First-principles data

Task: estimate the hybrid DFT (HSE06) result for BaNaBiS₃ (space group P2₁/m).
Answer: calculated E_gap 2.02 eV